Simulation summary

Crystal	Symmetry	Functional	Result
Tl2Ag2PdO6	C2/m	r2SCAN meta-GGA	field gradient Vzz (Tl) 24.3 ×10²¹ V/m²; field gradient's asymmetry (Tl) 0.43; field gradient Vzz (Ag) -18.1 ×10²¹ V/m²; field gradient's asymmetry (Ag) 0.22
BaNd2Mn2O7	I4/mmm	r2SCAN+U	plasma frequency 2.28 eV; rms Fermi velocity 5.73 ×10⁵ m/s; resistivity times mean free path 56.1 ×10⁻¹⁶ Ω m²; lowest plasma frequency 0.36 eV; highest plasma frequency 2.78 eV; resistivity times mean free path along best axis 37.8 ×10⁻¹⁶ Ω m²